Simulation summary

According to r²SCAN+rVV10, laitakarite (Bi4Se3) has an incompressibility of 38 GPa.